amorphous ternary oxide containing indium and zinc in a mole ratio of 1 to 3, O atom (bonded to 1 In and 3 Zn; 3.67 Å from the defect) at an O vacancy (charge +2; the missing O was bonded to 1 In and 3 Zn; nearest metals Zn at 2.3 Å, In at 2.3 Å, Zn at 2.6 Å, Zn at 2.7 Å and Zn at 2.7 Å); DFT (r2SCAN) (remark: such values missed their lab check; a learned potential made the glass); C_Q (e²qQ/h) of ¹⁷O: 4.05 MHz; η (EFG): 0.52